Computed values

Q: What does PBEsol ΔSCF on HSE06 geometries give for a Si atom (bonded to 2 O at 1.64 to 1.92 Å and 2 Si at 2.35 to 2.38 Å; 4.1 Å from the defect's centre; 0.9 Å into the Si from the interface) at a Si vacancy (charge 0; 0.6 Å into the Si from the interface) in a stack of Si(001)–SiO$_2$ interface model 3 (remark: atoms' shifts narrowly missed their lab check; one small model of the interface; includes a wider rearrangement of the stack; atoms move off their sites; the frozen core made Si's shifts 12% too large in test molecules)?
A: The Si 2p core-level shift relative to the mean binding energy inside defect-free Si is 1.96 eV, the Si 2p initial-state shift with respect to the average binding energy in the interior of the silicon without the defect is 1.53 eV and the final-state relaxation part of the Si 2p chemical shift vs. the average line inside defect-free silicon is 0.43 eV.

Q: What does r2SCAN+rVV10 give for one CO molecule in organosilicate glass (SiCOH) with two methyl groups to three Si (modelled as Si27C18O45H54) (at one cell's bottleneck, centred 1.91 Å from the nearest atom of the undisturbed glass, closest contact C to H 2.48 Å) (remark: the glass is a bond-switching model; the top is approximate, as no saddle converged)?
A: The diffusion jump length λ is 8.0 angstrom, the largest shift in position of a glass atom from before to after the hop is 0.5 angstrom, the single-jump E$_a$ from the less stable side (coarser settings) is 0.14 eV and the activation energy for that single hop out of the deeper well (coarser computational settings) is 0.16 eV.

Q: What does r2SCAN with semicore states give for an O atom (bonded to 2 In and 1 Zn at 1.89 to 2.12 Å) in amorphous oxide with a metal composition of In:Ga:Zn = 2:1:3 (defect-free, quenched sample 1) (remark: such values missed their lab check; a learned potential made the glass)?
A: The oxygen-17 quadrupolar coupling C_Q is 3.83 MHz.

Task: estimate the rev-vdW-DF2 on r2SCAN+rVV10 geometries result for one Co atom on free-standing pristine monolayer 1T-HfSe2 (remark: not checked against measurements; assumes that the spin changes freely).
Answer: through-plane migration barrier across the sheet from the landing site 1.25 eV and barrier to cross the sheet from its most stable binding site 1.63 eV

Task: estimate the LDA on r2SCAN+rVV10 geometries result for Y replacing Al at the 180° (11$\bar{2}$0) DW in wurtzite-phase AlN (the armchair inversion boundary, charge 0, one defect per 107 Å² of wall, wall moving held flat) (remark: not checked against measurements).
Answer: activation energy of the single wall step that crosses the defect, taken in the easier direction 1.740 eV, ΔE‡ of the domain-wall step through the defect, harder direction 1.740 eV, highest overall energy barrier for domain-wall motion past the defect in the easier direction 2.040 eV, overall energy barrier for the domain wall to pass the defect, harder direction 2.040 eV and domain-wall motion barrier without the defect, for the same wall area 1.946 eV

Task: estimate the DFT (PBEsol) result for B2 OsAl (r2SCAN structure).
Answer: Fermi velocity averaged over the Fermi surface 8.23 ×10⁵ m/s

Q: What does r2SCAN meta-GGA give for Sn on Al's site in α-Al2O3 in R-3c (in its lowest form at each charge) (remark: not checked against measurements)?
A: The minimum principal component of the elastic dipole tensor, charge state +1, Fermi level at the valence band maximum (positive for expansion) is 12.7 eV, the intermediate principal value of the elastic dipole tensor (positive = expansive) for charge state +1, Fermi level at the VBM is 12.7 eV and the maximum eigenvalue of the elastic dipole tensor P$_{ij}$ for q = +1 and E$_F$ = E$_{VBM}$ (positive = expansive) is 18.7 eV.

Q: What does r2SCAN meta-GGA give for Ag at the coincidence interface of Cu(001) with TiN(001) (one solute atom per 0.83 nm², matched at 13:9 surface cells, rotated by 33.7°, TiN strained by 1.5% and 1.5%) (remark: not checked against measurements; an idealized interface, with no sites tried inside the TiN)?
A: The solute segregation energy to the free TiN fracture surface relative to a substitutional site in bulk Cu (negative if bound) is 1.06 eV.

Task: estimate the DD-PBE0 on HSE06 geometries result for Au substituting for Ga in IGZO in P2/m (Ga and Zn ordered in rows, charge +1, spin 1/2, about Cs symmetry, nucleus: O with 1 Ga at 1.85 Å, 1 Au at 1.99 Å and 1 Zn at 2.04 Å, 3.42 Å from the atom with the most spin, mean of 2 alike).
Answer: a$_{iso}$(¹⁷O) -3.00 MHz, axial component of the ¹⁷O hyperfine tensor, (A∥ − A$_{iso}$)/2 -9.70 MHz and net spin within the atom's Voronoi cell 0.051 electrons

Task: estimate the HSE06 on r2SCAN geometries result for an H atom (neighbours Ga at 1.55 Å (which has 4 O); nearest O at 2.36 and 2.46 Å) at interstitial H (charge -1; as H on metal; nearest metals Ga at 1.6 Å, Ga at 2.4 Å, Ga at 2.9 Å, Ga at 3.0 Å and Zn at 3.1 Å) in a-GaZnO (Ga:Zn = 5:1) (remark: such values missed their lab check, which had only other elements; a learned potential made the glass; usually not the lowest form at this charge).
Answer: electric quadrupole coupling constant C_Q of the ²H nucleus 0.081 MHz and η (EFG) 0.11

Q: What does rev-vdW-DF2 give for SiICH$_2$CHCH$_2$* decomposition to CH$_2$CHCH$_2$* + SiI* on an Si-terminated PtSi(011) slab with axes labelled so that b < a < c?
A: The transition-state C–Si bond length for the bond being broken is 2.45 angstrom, the transition-state imaginary-mode wavenumber with immobile slab atoms, sign dropped is 100 cm⁻¹, the q$_{ads}$(TS), net Bader charge is -0.17 e and the ZPE correction to the forward barrier is -0.04 eV.

Q: What does r2SCAN ΔSCF on r2SCAN+rVV10 geometries give for a surface Ni atom (bonded to 4 Si, and to Cl of the adsorbate; 0.1 Å above the adsorbate-free surface's top heavy atom) beside reacted SiCl4 (split into Cl3Si (on Ni and Si) and Cl (on Si)) on clean NiSi(010) slab (Miller indices referred to the Pnma cell with b shortest) (coverage 0.89 per nm²) (remark: its lab check passed, but had no case like this; the thin slab distorts; the surface is metastable, as it has a lower form; its calibration, in a metal, may not carry over; other products may be lower)?
A: The BE(Ni 2p3/2) relative to the Fermi edge with single-line experimental calibration is 852.85 eV.

Q: What does r2SCAN+rVV10 give for Ge-substituted Hf$_{0.5}$Zr$_{0.5}$O$_2$ with the tetragonal P42/nmc structure and an Ge cation fraction of 6.25% (clamped to the polar phase's (001) plane at -2% biaxial strain, in its own lowest orientation, one quasi-random Hf15Zr15Ge2O64 cell) (remark: not checked against measurements)?
A: The mean optical dielectric constant is 4.89.

Q: What does ωB97M-V//ωB97X-D3(BJ) give for gaseous AlClI (name: chloroiodoaluminium)?
A: The Al 3s AO contribution to the ionized MO (vertical ionization) is 41 %, the I 5p AO contribution to the ionized MO (vertical ionization) is 22 %, the Al 3p AO contribution to the ionized MO (vertical ionization) is 20 %, the Cl 3p AO contribution to the ionized MO (vertical ionization) is 11 %, the share of the vertical-ionization hole orbital not accounted for by the isolated atoms' occupied shells is 6 % and the r.m.s. radius of the orbital that loses an electron on vertical ionisation is 2.0 angstrom.

Q: What does rev-vdW-DF2 with HSE06 band edges give for Sc substituting for Zr in zirconium dioxide in P4$_2$/nmc (with the pure elements as reservoirs) (remark: not checked against measurements)?
A: The defect formation energy at mid-gap is 0.73 eV and the defect charge state q (E$_F$ at midgap) is -1 e.

Task: estimate the DD-PBE0 on HSE06 geometries result for a defect pair of P substituting for N and a vacant N site in gallium(III) nitride (charge 0, spin 1/2, about Cs symmetry, nucleus: Ga with 3 N at 1.94 to 1.99 Å, with the most spin, mean of 2 alike).
Answer: ⁶⁹Ga quadrupolar coupling constant C$_Q$ 27.3 MHz and net spin within the atom's Voronoi cell 0.164 electrons

Q: What does scalar-relativistic r2SCAN give for an isolated pair of neutral N and Te atoms (lowest electronic state found, positive if the Te end is positive)?
A: The dipole at 1.6 Å internuclear separation is 2.72 D and the dipole at 1.8 Å internuclear separation is 2.67 D.

Task: estimate the r2SCAN+rVV10 result for single Y atom on freestanding pristine monolayer 1T-HfSe$_2$ (where it lands) (remark: this method missed its lab check).
Answer: normal distance to the central plane of the 2D layer 2.84 angstrom

Q: What does ωB97M-V//r2SCAN+rVV10 give for the reaction Hf(Me2amd)* + 3 Cl* → Hf vacancy + HfCl3(Me2amd)(g) (Me2amd = N,N'-dimethylacetamidinate) at a top Hf atom (originally bonded to 4 O and 3 Cl) on chlorinated m-HfO$_2$($\bar{1}$11), Cl areal density 9.2 × 10¹⁴ cm⁻² (1.31 nm² cell) (remark: not checked against measurements; includes the strain of a crowded layer; may include a rearrangement of the surface)?
A: The energy required for desorption of the etch product is 2.47 eV.

Task: estimate the r2SCAN-D4//ωB97X-D3(BJ) result for the gas-phase dissociative ionization e⁻ + Pt(MeCp)Me → Pt(MeCp)⁺ + CH3 + 2 e⁻ (remark: not checked against measurements; a ground state's spin is unsure).
Answer: thermochemical threshold at 0 K 9.62 eV

Q: What does PBE0-D3(BJ)//ωB97X-D3(BJ) give for the gas-phase DEA reaction RuF₂(OH) + e⁻ → RuF(OH) + F⁻ (remark: not checked against measurements)?
A: The thermochemical threshold at 0 K is 0.28 eV.

Task: estimate the HSE06 (partly with r2SCAN force constants) + T-matrix and Boltzmann transport result for F on C's site in 4H-SiC in P63mc (4H polytype, hexagonal (h) C site, charge -1, F relaxed off the site, no free-carrier scattering, averaged over directions) (remark: the same calculation in r2SCAN missed its lab check on dopants that give free carriers; the defect's scattering is probably a little low; from a small supercell, whose images affect the defect strongly).
Answer: lattice thermal conductivity (LTC) with 1 × 10^17 defects/cm^3 at T = 300 K 469 W/mK, κ$_{lat}$(300 K) at a defect concentration of 1×10¹⁸ cm⁻³ 447 W/mK, lattice thermal conductivity at 300 K for a defect concentration of 1 × 10¹⁹ cm⁻³ 340 W/mK and lattice thermal conductivity at 300 K for a defect concentration of 1 × 10²⁰ cm⁻³ 172 W/mK

Task: estimate the optB88-vdW//rev-vdW-DF2 result for Ru(acac)2(CO)2 adsorbed on Ru(0001) precovered with 1.3 acac per nm² (1.59 nm² cell, acac: acetylacetonate) (remark: the same calculation in rev-vdW-DF2 missed its lab check on clean surfaces).
Answer: ΔE$_{ads}$ (negative for stable adsorption) -2.96 eV and change in E$_{ads}$ with respect to the pristine surface (positive = less strongly bound) -0.20 eV

Task: estimate the PBEsol on HSE06 geometries result for a defect pair of Au on a lattice site and N on a lattice site in silicon (charge 0, spin 1, about C3v symmetry, nucleus: Si with 4 Si at 2.36 Å, 5.9 Å from the atom with the most spin, mean of 3 alike) (remark: the ground state is unsure; the isotropic part lacks core polarization).
Answer: ²⁹Si isotropic hyperfine coupling constant -5.43 MHz and axial component b of the ²⁹Si hyperfine tensor (A∥ = a + 2b) -1.42 MHz